With r2SCAN+rVV10, we obtain for a Ge atom (in GeH3; bonded to 3 H, and to Al of the surface) of the adsorbed product of the step GeH4 → GeH3* + H* on bare Al(111) (coverage 0.91 per nm²) (remark: the product may have lower forms) a d(Ge–H) of 1.54 Å, a distance from adsorbate Ge to the bonded surface Al atom of 2.52 Å and a vertical offset Δz from the highest non-H atom of the pre-adsorption surface of 2.8 Å.